Simulation summary

hydroxylated monoclinic ZrO2(-111), with 4.5 bridging OH per nm², N atom (bonded to 2 C and Si) of intact adsorbed SiH(NMe2)3, coverage 0.75 per nm² by r²SCAN ΔSCF on r²SCAN+rVV10 geometries (remark: its lab check passed, but had no case like this; a bond of the surface opens) → EB(N 1s) (adsorbate-free surface E_vac = 0, calibrated to one experimental line) 403.83 eV
dimerized Si(100) (2×1) with a monolayer of F, one on each dimer atom, N atom (in C8H24N4Ta; bonded to 2 C and Ta; N-C 1.44 to 1.45 Å, N-Ta 2.04 Å; one of 2 alike) of reacted Ta(NMe2)5 (split into C8H24FN4Ta (with F from the slab, with no bond to the surface) and C2H6N (on Si)), coverage 0.85 per nm² by PBEsol ΔSCF on r²SCAN+rVV10 geometries (remark: its lab check passed, but had no case like this; other products may be lower) → EB(N 1s) (adsorbate-free surface E_vac = 0, calibrated to one experimental line) 403.28 eV
bare (110)-oriented copper surface, N atom (in C2H6N; bonded to 2 C, and to 2 Cu of the surface) of the adsorbed product of the step SiMe3(NMe2) → SiMe3* + NMe2*, coverage 0.93 per nm² by PBEsol ΔSCF on r²SCAN+rVV10 geometries (remark: its lab check passed, but had no case like this; the product may have lower forms) → EB(N 1s) (EF = 0, calibrated to one experimental line) 397.92 eV
bare TiN(100) surface, surface N atom (bonded to 5 Ti, and to Si of the adsorbate; 0.2 Å above the adsorbate-free surface's top heavy atom) beside reacted SiH3Cl (split into SiH3 (on N and Ti) and Cl (on Ti)), coverage 0.86 per nm² by r²SCAN ΔSCF on r²SCAN+rVV10 geometries (remark: its lab check passed, but had no case like this; other products may be lower) → EB(N 1s) (EF = 0, calibrated to one experimental line) 397.64 eV, N 1s chemical shift referenced to the substrate's own N 1s line 0.42 eV, N 1s initial-state shift vs. the substrate line 0.11 eV, ΔBE_final(N 1s) vs. substrate peak 0.31 eV
MIM structure with a monoclinic ZrO2(010) dielectric, TiN(001) electrodes and 5.5 × 10¹⁴ cm⁻² of excess O, N atom (bonded to 1 C at 1.32 Å and 5 Ti at 2.26 to 2.46 Å; bonded to the added C; in the electrode's outer plane) at interstitial C (1.3 Å outside the electrode's outer plane) in a stack by PBEsol ΔSCF on r²SCAN geometries (remark: atoms' shifts narrowly missed their lab check; one small model of the interface) → N 1s core-electron binding energy (CEBE) from the Fermi level, with one-line calibration to experiment 398.08 eV, N 1s XPS peak shift on the binding-energy scale, measured from the mean position inside the defect-free electrode 0.68 eV, N 1s core-level shift in the initial-state approximation, relative to the average for atoms inside the electrode in the absence of the defect 0.10 eV, N 1s CLS, final-state part (ref. electrode interior mean, no defect) 0.58 eV
NH2- and NH-covered beta-phase Si3N4(0001) (6.0 and 6.0 per nm², respectively), N atom (in a molecule with no bond to the surface; bonded to 2 C and Hf; one of 4 alike) of intact adsorbed Hf(NEt2)4, coverage 0.67 per nm² by r²SCAN ΔSCF on r²SCAN+rVV10 geometries (remark: its lab check passed, but had no case like this) → EB(N 1s) (adsorbate-free surface E_vac = 0, calibrated to one experimental line) 401.86 eV, N 1s chemical shift referenced to the substrate's own N 1s line 1.44 eV, N 1s initial-state shift vs. the substrate line 1.27 eV, ΔBE_final(N 1s) vs. substrate peak 0.17 eV
bare Ir(111), N atom (bonded to 2 C and Hf; one of 2 alike) of intact adsorbed Hf(NEtMe)4, coverage 0.63 per nm² by r²SCAN ΔSCF on r²SCAN+rVV10 geometries (remark: its lab check passed, but had no case like this) → EB(N 1s) (EF = 0, calibrated to one experimental line) 397.22 eV
bare GaAs(110) surface, N atom (bonded to 2 C and Si) of intact adsorbed SiMe2(NMe2)2, coverage 0.74 per nm² by PBEsol ΔSCF on r²SCAN+rVV10 geometries (remark: its lab check passed, but had no case like this) → EB(N 1s) (adsorbate-free surface E_vac = 0, calibrated to one experimental line) 403.93 eV
amorphous HfO2/amorphous In2O3 heterostructure, added N atom (bonded to 1 In at 2.07 Å and 3 Hf at 2.12 to 2.25 Å; 1.5 Å into the amorphous HfO2 from the interface) at an O vacancy with 2 N in place of 2 O beside it (charge +3; spin moment 1 μB; 1.0 Å into the amorphous In2O3 from the interface) in a stack by r²SCAN ΔSCF on HSE06 geometries (remark: atoms' shifts narrowly missed their lab check; one small model of the interface; the mean of any spin-split line; includes a wider rearrangement of the stack; an unsure alignment; atoms move off their sites; the defect has rebonded away from its first site) → N 1s photoelectron binding energy Eb (from the a-In2O3 valence-band top, scale anchored to one experimental line) 394.34 eV
bare (001) surface of monoclinic HfO2, N atom (bonded to 2 C and Hf) of intact adsorbed HfCp(NMe2)3, coverage 0.95 per nm² by PBEsol ΔSCF on r²SCAN+rVV10 geometries (remark: its lab check passed, but had no case like this; the surface is metastable, as it has a lower form; partly dissociated, with a bond stretched by over 18%; a bond of the surface opens) → EB(N 1s) (adsorbate-free surface E_vac = 0, calibrated to one experimental line) 402.84 eV
hydroxylated wurtzite ZnO(0001) with a bridging OH density of 5.6 × 10¹⁴ cm⁻², N atom (in C7H19N2Sn; bonded to 2 C and Sn, and to Zn of the surface; one of 2 alike) of the adsorbed product of the step O-H* + Sn(iPr)(NMe2)3 → O-Sn(iPr)(NMe2)2* + HNMe2, coverage 0.92 per nm² by r²SCAN ΔSCF on r²SCAN+rVV10 geometries (remark: its lab check passed, but had no case like this; the slab has an unscreened polarization field; the slab's own field lowers the top's lines by roughly 0.2 eV against the substrate's; the product may have lower forms) → EB(N 1s) (adsorbate-free surface E_vac = 0, calibrated to one experimental line) 401.42 eV
θ-TaN(0001), with a full layer of NH in the places of the next N, surface N atom (bonded to 3 Ta, and to Ta of the adsorbate; 0.1 Å above the adsorbate-free surface's top heavy atom) beside the adsorbed product of the step N-TaCl4* + H → N-TaCl3* + HCl (earlier: TaCl5 binds at N-H and loses Cl as HCl), coverage 1.12 per nm² by PBEsol ΔSCF on r²SCAN+rVV10 geometries (remark: its lab check passed, but had no case like this; an idealized termination; the program warned about the relaxation's electronic state; the slab is probably too thin, so it may be 0.4 eV off; the product may have lower forms) → EB(N 1s) (EF = 0, calibrated to one experimental line) 396.64 eV, N 1s chemical shift referenced to the substrate's own N 1s line -1.59 eV
bare AlN(10-10) surface, surface N atom (bonded to 3 Al, and to Si of the adsorbate; 0.1 Å above the adsorbate-free surface's top heavy atom) beside the adsorbed product of the step SiH3(NiPr2) → SiH3* + NiPr2*, coverage 1.08 per nm² by PBEsol ΔSCF on r²SCAN+rVV10 geometries (remark: its lab check passed, but had no case like this; the product may have lower forms) → EB(N 1s) (adsorbate-free surface E_vac = 0, calibrated to one experimental line) 402.31 eV, N 1s chemical shift referenced to the substrate's own N 1s line 0.95 eV
hydroxylated (111)-oriented slab of bixbyite In2O3 with 3.4 bridged OH groups per nm², N atom (in C8H25HfN4; bonded to 2 C and Hf; one of 2 alike) of reacted Hf(NMe2)4 (turned into C8H25HfN4 (with H from the slab, on In and O)), coverage 0.56 per nm² by PBEsol ΔSCF on r²SCAN+rVV10 geometries (remark: its lab check passed, but had no case like this; other products may be lower) → EB(N 1s) (adsorbate-free surface E_vac = 0, calibrated to one experimental line) 401.92 eV
(101) surface of α-cristobalite SiO2 with a single-silanol density of 4.9 nm⁻², N atom (in C8H24N4O3Ta; bonded to 2 C and Ta; accepting an H bond from O; N-C 1.43 to 1.47 Å, N-Ta 2.17 Å; one of 3 alike) of the adsorbed product of the step O-Ta(NMe2)4* + O3 → O-Ta(NMe2)3(NMeCH2-OOOH)* (earlier: Ta(NMe2)5 binds at O-H and loses NMe2 as HNMe2), coverage 0.61 per nm² by r²SCAN ΔSCF on r²SCAN+rVV10 geometries (remark: its lab check passed, but had no case like this; the product may have lower forms) → EB(N 1s) (adsorbate-free surface E_vac = 0, calibrated to one experimental line) 403.44 eV
pristine (010) facet of Pnma NiSi (smallest lattice constant b), N atom (bonded to C and W) of intact adsorbed W(NtBu)2(NMe2)2, coverage 0.44 per nm² by RPBE ΔSCF on r²SCAN+rVV10 geometries (remark: its lab check passed, but had no case like this; the thin slab distorts; the surface is metastable, as it has a lower form; partly dissociated, with a bond stretched by over 18%) → EB(N 1s) (EF = 0, calibrated to one experimental line) 397.36 eV
amorphous Al2O3 between TiN(001) electrodes with 5.2 more O per nm², N atom (bonded to 6 Ti at 2.11 to 2.27 Å; bonded to the added Ti; in the electrode's outer plane) at Ti on Al's site (2.2 Å into the amorphous Al2O3 from the electrode's outer plane) in a stack by r²SCAN ΔSCF (remark: atoms' shifts narrowly missed their lab check; one small model of the interface; the stack has a lower, rebuilt form) → N 1s core-electron binding energy (CEBE) from the Fermi level, with one-line calibration to experiment 396.68 eV, N 1s XPS peak shift on the binding-energy scale, measured from the mean position inside the defect-free electrode -0.61 eV
surface-hydroxylated (0001) α-Al2O3 (areal density of bridging OH = 15.3 nm⁻²), N atom (in a molecule with no bond to the surface; bonded to 2 N; accepting an H bond from O) of intact adsorbed benzotriazole, coverage 0.73 per nm² by HSE06 ΔSCF on r²SCAN+rVV10 geometries (remark: its lab check passed, but had no case like this) → EB(N 1s) (adsorbate-free surface E_vac = 0, calibrated to one experimental line) 405.04 eV
bare (110)-oriented tantalum surface, N atom (in C6H18N3Si; bonded to 2 C and Si) of reacted SiH(NMe2)3 (split into C6H18N3Si (on Ta) and H (on Ta)), coverage 0.81 per nm² by r²SCAN ΔSCF on r²SCAN+rVV10 geometries (remark: its lab check passed, but had no case like this; other products may be lower) → EB(N 1s) (EF = 0, calibrated to one experimental line) 398.51 eV
clean Ge(100)-p(2×2) surface with asymmetric dimers, N atom (in C9H17N2Zr; bonded to 2 C and Zr) of the adsorbed product of the step ZrCp(NMe2)3 → Zr(C5H5)(NMe2)2* + NMe2*, coverage 0.78 per nm² by PBEsol ΔSCF on r²SCAN+rVV10 geometries (remark: its lab check passed, but had no case like this; the product may have lower forms) → EB(N 1s) (adsorbate-free surface E_vac = 0, calibrated to one experimental line) 403.42 eV
bare GaN(10-10) surface, N atom (bonded to 2 C and Si, and to Ga of the surface) of intact adsorbed SiH3(NiPr2), coverage 1.01 per nm² by r²SCAN ΔSCF on r²SCAN+rVV10 geometries (remark: its lab check passed, but had no case like this; at best metastable, as a reacted form is lower) → EB(N 1s) (adsorbate-free surface E_vac = 0, calibrated to one experimental line) 404.56 eV, N 1s chemical shift referenced to the substrate's own N 1s line 2.77 eV, N 1s initial-state shift vs. the substrate line 2.01 eV, ΔBE_final(N 1s) vs. substrate peak 0.76 eV
bare In0.5Ga0.5As(110), N atom (in F2N; bonded to 2 F, and to As of the surface) of reacted NF3 (split into F2N (on As) and F (on Ga and In)), coverage 0.69 per nm² by HSE06 ΔSCF on r²SCAN+rVV10 geometries (remark: its lab check passed, but had no case like this; the alloy is an ordered stand-in; other products may be lower; less sure, as electrons probably drifted into a level that the hole pulls down) → EB(N 1s) (adsorbate-free surface E_vac = 0, calibrated to one experimental line) 406.93 eV
bare InP(110) surface, N atom (bonded to 2 C and Si, and to In of the surface) of intact adsorbed SiMe3(NMe2), coverage 0.68 per nm² by PBEsol ΔSCF on r²SCAN+rVV10 geometries (remark: its lab check passed, but had no case like this) → EB(N 1s) (adsorbate-free surface E_vac = 0, calibrated to one experimental line) 404.27 eV
hydroxylated anatase TiO2(001) slab with 4.7 terminally bound OH per nm² of surface, N atom (in H3N2; bonded to H and N, and to Ti of the surface; accepting an H bond from O) of the adsorbed product of the step OH* + N2H4 → NHNH2* + H2O, coverage 0.78 per nm² by PBEsol ΔSCF on r²SCAN+rVV10 geometries (remark: the real surface's full reconstruction is left out; the product may have lower forms) → EB(N 1s) (adsorbate-free surface E_vac = 0, calibrated to one experimental line) 404.81 eV